{"formula": "wurtzite GaN", "sg": "P63mc", "case": "B on Ga's site next to P on N's site, charge +1, spin 1/2, about Cs symmetry, nucleus: Ga with 4 N at 1.93 to 2.00 Å, 4.37 Å from the atom with the most spin, mean of 2 alike", "xc": "DD-PBE0 on HSE06 geometries", "remark": "this charge is never the stable one; the isotropic part lacks core polarization", "isotropic hyperfine parameter a(⁶⁹Ga) [MHz]": -20.8, "dipolar hyperfine coupling T(⁶⁹Ga) (A∥ = A_iso + 2T) [MHz]": 2.61}